Computed values

compound  functional  remark  segregation energy from its most stable site in bulk Rh (negative if bound) [eV]
H GB diffusion in fcc Rh (along the Σ3(111)[1-10] STGB)  RPBE  the same calculation in r2SCAN missed its lab check  0.01